First-principles data

Formula  Symmetry  Functional  Atomic volume [Å3/atom]
Gd2IrLiO6  P21/c  DFT (r2SCAN)  11.6